First-principles data

3R-MoSSe [R3m], sheet, 2 layers | PW91 (remark: doubtful) | VBM depth below vacuum: 5.8 eV
SnPtS$_2$Se$_2$ [#10], atomically thin sheet, 2 layers thick | r²SCAN+D3(BJ) | VBM depth below vacuum: 6.1 eV
(001)-oriented rock-salt PbTe surface, 16.1 Å thick film | DFT-LDA | VBM depth below vacuum: 4.7 eV [experiment: PbTe (Fm-3m): ionisation energy = 5 eV (photoemission threshold)]
RbSrCO$_3$F, (11$\bar{2}$0)-oriented film, ≈8 Å thick, O → Se substitution at the outermost O sites | DFT-LDA | VBM depth below vacuum: 5.2 eV
ZnTe (zinc telluride), (10$\bar{1}$0)-oriented film, ≈11 Å thick, Te → S substitution at the outermost Te sites | WC | VBM depth below vacuum: 5.4 eV
rock-salt NaCl [Fm-3m], (001) surface, 8.4 Å film | DFT (PBEsol) | VBM depth below vacuum: 6.7 eV [experiment: NaCl (Fm-3m): ionisation energy = 8.54 eV (photoelectric threshold)]
(100)-oriented alpha-KHF$_2$ surface [#140], 14.0 Å thick film | PBE0@PBE | VBM depth below vacuum: 10.5 eV
MgZnO$_2$ (magnesium zinc oxide) [#156], (11$\bar{2}$0) surface plane, 4.9 Å thick film | DFT (PBEsol) | VBM depth below vacuum: 5.7 eV
Y$_2$ScInN$_4$ (yttrium scandium indium nitride) [#160], (11$\bar{2}$0) surface plane, 8.4 Å thick film | DFT-LDA | VBM depth below vacuum: 3.3 eV
β-Si3N4 [P63/m], (0001) surface, 5.8 Å film | PBE0@PBE | VBM depth below vacuum: 7.5 eV
(11$\bar{2}$0)-oriented CuPt-type InAlP$_2$ surface, 8.0 Å thick film | PBE0@PBE | VBM depth below vacuum: 6.3 eV
ScGaAlN3 [Imm2], (010) surface, 4.4 Å film | HSE06 hybrid DFT | VBM depth below vacuum: 5.0 eV
(11$\bar{2}$0)-oriented GeSi$_3$C$_3$Sn surface [#160], 6.7 Å thick film | DFT (PBE) | VBM depth below vacuum: 4.4 eV
Ag$_3$SnP$_7$ (silver tin phosphide) [#11], (010) surface plane, 16.5 Å thick film | r²SCAN+D3(BJ) | VBM depth below vacuum: 5.3 eV
(11$\bar{2}$0)-oriented AlB$_2$P$_2$Sb surface [#156], 7.2 Å thick film | HSE06@PBE | VBM depth below vacuum: 5.2 eV
SnF$_4$ (tin fluoride) [#139], atomically thin sheet, 2 layers thick | rev-vdW-DF2 | VBM depth below vacuum: 10.9 eV